Computed values

We ran HSE on Ga<sub>3</sub>AlAs<sub>3</sub>Sb [R3m] and found that its mean atomic volume is 24 Å^3/atom.
When RbTcF6 [Fm-3m] (+1% biaxial strain in the (110) plane) is calculated with WC, the elastic strain energy is 0.412 meV per atom and the direction-averaged in-plane stress σ<sub>ip</sub> (positive for tension) is 0.176 GPa.
We ran GGA-PBEsol on FePtNi2B2 [Fmm2] and found that its mean atomic volume is 10 Å^3/atom.
When Na<sub>2</sub>LiTl<sub>2</sub>Br<sub>5</sub> [C2/m] is calculated with BEEF-vdW, the mean atomic volume is 32 Å^3/atom.
When TaTi<sub>2</sub>C [P6<sub>3</sub>/mmc] is calculated with MACE-MPA-0 (machine-learned potential), the E<sub>f</sub> is -0.5 eV atom⁻¹.
We ran SevenNet-l3i5+D3(BJ) (machine-learned potential) on ordered Rb<sub>0.6</sub>Na<sub>0.4</sub>I [Immm] and found that its G<sub>Hill</sub> is 6.56 GPa, its Young's modulus (Voigt–Reuss–Hill average) is 17.10 GPa, its Poisson's ratio (Hill) is 0.304, its speed of sound (longitudinal, polycrystalline) is 2.454 km/s, its speed of sound (shear waves, polycrystal) is 1.302 km/s and its Debye temperature from elastic constants is 126.4 K.
When Pb<sub>2</sub>TeCl<sub>2</sub> [R-3m] is calculated with vdW-DF3-opt2, the directionally averaged hole effective mass (harmonic mean) is 1.050 m0, the G<sub>Hill</sub> is 11.55 GPa, the Young's modulus (Voigt–Reuss–Hill average) is 29.76 GPa, the elastic stiffness constant C<sub>11</sub> is 52.13 GPa and the elastic stiffness constant C<sub>12</sub> is 16.92 GPa.
We ran GGA-PBEsol on NaSrP [R-3m] and found that its G<sub>Hill</sub> is 18.51 GPa, its Young's modulus (Voigt–Reuss–Hill average) is 46.91 GPa, its elastic stiffness constant C<sub>11</sub> is 60.62 GPa, its elastic stiffness constant C<sub>12</sub> is 19.39 GPa and its elastic stiffness constant C<sub>13</sub> is 21.56 GPa.
When Sr2Lu2Cu2Se3S3 [Cm] (+3% uniaxial strain along [010], other dimensions held) is calculated with r²SCAN, the lowest zone-center optical phonon frequency (negative if imaginary) is 51.59 1/cm, the direction-averaged optical dielectric constant is 6.304 and the long-wavelength index of refraction (isotropic average) is 2.511.
When AlNb<sub>2</sub>W<sub>3</sub> [P4/mmm] is calculated with r²SCAN (remark: without LO-TO splitting), the top zone-centre optical mode is 344 1/cm.
When CaCdZn3Se5 [Imm2] is calculated with r2SCAN+rVV10, the E<sub>f</sub> is -1.0 eV atom⁻¹.
When ZrSn2S4Se2 [P3m1] (at 4 GPa) is calculated with HSE06+D3(BJ), the lowest zone-center optical phonon frequency (negative if imaginary) is 37.95 1/cm.
When Nb<sub>2</sub>VB<sub>4</sub> [Immm] is calculated with HSEsol, the mean atomic volume is 10 Å^3/atom.
When MgSnHg2S4 [I-42m] is calculated with HSE, the lowest zone-center optical phonon frequency (negative if imaginary) is 24.71 1/cm.
We ran r2SCAN+D3(BJ) on AsSeI [P2<sub>1</sub>/m] and found that its ⟨d<sub>NN</sub>⟩ (I site, 3-fold coordination) is 3.068 Å.
When Ag<sub>2</sub>TlInI<sub>4</sub> [P2/m] is calculated with GAM, the directionally averaged hole effective mass (harmonic mean) is 0.615 m0.
We ran HSE on AgGaS2 [R-3m] and found that its computed band gap is 1.8 eV. As measured, AgGaS2 (I-42d) has a band gap of 2.67 eV.
When AuCuBr<sub>6</sub> [R-3] is calculated with PET-MAD-S 1.6 (machine-learned potential), the elastic stiffness constant C<sub>11</sub> is 27.49 GPa, the elastic stiffness constant C<sub>12</sub> is 9.51 GPa, the elastic stiffness constant C<sub>13</sub> is 21.83 GPa, the elastic stiffness constant C<sub>33</sub> is 55.86 GPa and the elastic stiffness constant C<sub>44</sub> is 5.54 GPa.
We ran GGA-PBEsol on HfMoSi4C6 [Pmm2] and found that its incompressibility is 210 GPa.
When MgZn2CdTe4 [Pm] is calculated with r2SCAN+SOC, the mean atomic volume is 31 Å^3/atom.
When GaPSiSe [P3m1] is calculated with PET-OMat-S+D3(BJ) (machine-learned potential), the incompressibility is 38 GPa.
When wurtzite cadmium(II) oxide is calculated with HSE, the computed minimum direct band gap is 0.883 eV. When CdO (Fm-3m) is measured, the smallest direct gap is 2.26 eV (polycrystal, optical, degenerate n-type, annealed at 900 C, Burstein shifted, photocurrent spectroscopy).
We ran LAK on BeCd<sub>2</sub>SSe<sub>2</sub> [P3m1] (remark: doubtful: it includes the strain energy of another functional's geometry) and found that its E<sub>f</sub> is -0.4 eV atom⁻¹.
We ran rSCAN on NaKCd2As2 [P4mm] and found that its computed band gap is 0.3 eV.